| Formula | Space group | Theory | Result |
|---|---|---|---|
| Na₂ZnGe₂Se₆ | I4/mcm | r2SCAN+rVV10 | elastic stiffness constant C11 30.9 GPa; elastic stiffness constant C12 17.6 GPa; elastic stiffness constant C13 7.6 GPa; elastic stiffness constant C33 83.3 GPa; elastic stiffness constant C44 9.5 GPa; elastic stiffness constant C66 17.1 GPa |
| Cs₂GaVF₆ | R3̄m | r2SCAN+U | energy above hull (E_hull) 103 meV per atom; density 4.55 g/cc |
| NaInSeS | I2₁2₁2₁ | r2SCAN+rVV10 shifted to the HSE06 gap | calculated onset–gap separation (E_onset − E_gap) 0.09 eV; photon energy hν at the 10 per micron onset of direct absorption 3.69 eV; coefficient of direct absorption for 589 nm light 0.00 per μm; ideal solar conversion efficiency of a 0.5 micron thick PV cell without phonon-assisted absorption 7.4 % |
| SrMg5Au2 | Immm | r²SCAN | cell volume per atom 23.7 Å3/atom |
| C₁₁H₁₄AuCl₄NOS | P1̄ | r2SCAN+rVV10 | electron occupation of the 3p subshell per chlorine atom 5.4; normalized first moment of the occupied Cl 3p projected density of states about the VBM -1.67 eV |
| Mg₂CuZn | P4/mmm | r²SCAN | EFG V_zz (Mg) 0.08 ×10²¹ V/m²; asymmetry parameter of the electric field gradient at Mg 0.00; absolute value of the nuclear quadrupole coupling constant of magnesium 0.402 MHz; maximum magnesium nuclear quadrupole resonance (NQR) frequency 0.121 MHz; EFG V_zz (Cu) 0.64 ×10²¹ V/m²; asymmetry parameter of the electric field gradient at Cu 0.00 |
| HfPd₆Cu₅ | Cmmm | r²SCAN | volume-normalized absorption cross section of a small nanosphere in water (400–700 nm) 14 μm²/μm³; volume-normalized absorption cross section of a small nanosphere in water (700–1350 nm) 5.0 μm²/μm³ |
| K₃Sr₂IrO₆ | C2/m | r²SCAN | EFG V_zz (Sr) 9.69 ×10²¹ V/m²; asymmetry parameter of the electric field gradient at Sr 0.07; absolute value of the nuclear quadrupole coupling constant of strontium 71.5 MHz; maximum strontium nuclear quadrupole resonance (NQR) frequency 11.9 MHz |
| TlPuTiCl6 | C2/c | r2SCAN+U+rVV10 shifted to the HSE06 gap | refractive index for 589 nm light polarised parallel to the b-axis 1.10; principal refractive index at 589 nm (5° from a) 1.71; refractive index at 589 nm nearly normal to the ab plane 1.84 |
| TiFe₃ | Cmcm | r²SCAN | calculated E_g 0.00 eV |
| U₃O₈ | Cmmm | HSE | calculated E_g (direct) 2.71 eV |
| Ba₂Ca₂Bi₂Se | I4/mmm | r2SCAN+rVV10 | elastic shear modulus 22.1 GPa; elastic modulus (E) 54.5 GPa; lateral contraction ratio ν 0.24; density 5.36 g/cc; bulk modulus B 34.3 GPa; elastic anisotropy index Aᵁ 1.0 |
| PbCuO₂Cl | Cmcm | HSE | calculated E_g 1.83 eV |
| AgSn(SO₄)₂ | R3̄ | r²SCAN | electron occupation of the 4d subshell per silver atom 10; normalized first moment of the occupied Ag 4d projected density of states about the VBM -2.41 eV; electron occupation of the 5s subshell per tin atom 1.3; normalized first moment of the occupied Sn 5s projected density of states about the VBM -5.45 eV; electron occupation of the 5p subshell per tin atom 0.9; normalized first moment of the occupied Sn 5p projected density of states about the VBM -7.79 eV |
| Ca₁₀V₃O₁₂(PO₄)₃F₂ | P6̄ | r2SCAN shifted to the HSE06 gap | photon energy hν at the 1 per micron onset of direct absorption 5.54 eV; calculated onset–gap separation (E_onset − E_gap) 0.02 eV; photon energy hν at the 10 per micron onset of direct absorption 5.74 eV; coefficient of direct absorption for 589 nm light 0.00 per μm; ideal solar conversion efficiency of a 0.5 micron thick PV cell without phonon-assisted absorption 0.0 % |
| Ti₃CN₂ | Immm | r²SCAN | average Bader charge of Ti 1.84 e; average Bader charge of C -1.93 e; average Bader charge of N -1.79 e |
| Sn2Sb2Te5 | P-3m1 | r2SCAN+rVV10 | bulk modulus B 36 GPa |
| GaHSe | Cm | r2SCAN+rVV10 | effective electron mass in the b direction 0.31 m0; m_e* along a 0.50 m0; effective electron mass in the c direction 4.8 m0 |
| La₂Ni₃P₄ | P4̄m2 | r²SCAN | bare Drude plasma energy 3.34 eV; unscreened plasma energy (minimum over polarisation directions) 2.51 eV; position of the lowest plasmon resonance 16.25 eV; percentage of solar radiation absorbed by an opaque slab 53 %; VLT (10 nm film) 32 %; width of the energy range where the principal components of Re ε differ in sign 0.00 eV |
| La₂Co₄InGe₃ | P4̄m2 | r²SCAN | elastic stiffness constant C11 147 GPa; elastic stiffness constant C12 36.8 GPa; elastic stiffness constant C13 70.1 GPa; elastic stiffness constant C33 140 GPa; elastic stiffness constant C44 62.2 GPa; elastic stiffness constant C66 56.7 GPa |
| NiRu2Rh2 | C2/c | r²SCAN | magnetic moment 0.20 μ_B/atom |
| CsLuCuSe₃ | P2₁/m | r2SCAN+rVV10 | electron occupation of the 5p subshell per cesium atom 6.0; centre of gravity of the occupied Cs 5p states with respect to the Fermi energy -8.13 eV; electron occupation of the 5d subshell per lutetium atom 2.0; electron occupation of the 4f subshell per lutetium atom 14; centre of gravity of the occupied Lu 4f states with respect to the Fermi energy -4.06 eV; electron occupation of the 3d subshell per copper atom 9.6 |
| K4Np3MoO12 | C2/m | r2SCAN+U | magnitude of the spin contribution to the molybdenum magnetic moment in the presence of SOC 1.74 μB; total spin moment (SOC included) 4.88 μB per formula unit |
| ordered Hf₀.₇₅Zr₀.₂₅V₂ | P3m1 | r²SCAN | enthalpy of formation 0.03 eV per atom |
| AgAsSe3F6 | C2/m | r2SCAN+rVV10 | electron effective mass at 41° from the normal to the bc plane 1.3 m0; effective electron mass in the b direction 1.3 m0; effective mass of electrons at an angle of 41° to the crystallographic c axis 2.7 m0 |
| Cd(OH)2 | Cm | r²SCAN | average atomic basin volume of cadmium from Bader analysis 14.8 Å³; average atomic basin volume of oxygen from Bader analysis 15.1 Å³; average atomic basin volume of hydrogen from Bader analysis 2.5 Å³ |
| Bi₂Pd₂O₇ | Fd3̄m | r²SCAN | electron occupation of the 6s subshell per bismuth atom 1.8; normalized first moment of the occupied Bi 6s projected density of states about the VBM -8.55 eV; electron occupation of the 6p subshell per bismuth atom 1.2; normalized first moment of the occupied Bi 6p projected density of states about the VBM -4.31 eV; electron occupation of the 4d subshell per palladium atom 7.9; normalized first moment of the occupied Pd 4d projected density of states about the VBM -4.21 eV |
| Cu₅Ag | P4/mmm | r²SCAN | cell volume per atom 12.4 Å3/atom |
| InSnSb | P63mc | r2SCAN+rVV10 | cell volume per atom 29.1 Å3/atom |
| Sr₂MnHfO₆ | Fm3̄m | r2SCAN+U | energy above hull (E_hull) 0.0 meV per atom; density 6.82 g/cc; formation energy E_f calculated with spin–orbit coupling (SOC) -3.145 eV per atom |
| Ag₂Zn₄Al₃ | C2/m | r²SCAN | bulk modulus B 90 GPa |
| Y₃Pd₂Au | P2₁/m | r²SCAN | cell volume per atom 22.8 Å3/atom |